First-principles data

formula  space group  system  functional  result
ZnSiN2  R3m  -1.2% (0001) biaxial strain  PBEsol  ΔE vs. the undeformed cell 4.053 meV/atom; mean in-plane stress σ∥ (positive = tensile) -5.081 GPa
ordered Hf0.4Zr0.6O2  R-3m  -  SevenNet-0+D3(BJ) (machine-learned potential)  c44 132.8 GPa; polycrystalline Poisson's ratio ν (Hill average) 0.316; longitudinal sound speed in the polycrystalline material 6.792 km/s; speed of sound (shear waves, polycrystal) 3.525 km/s; Debye temperature (elastic) 528.1 K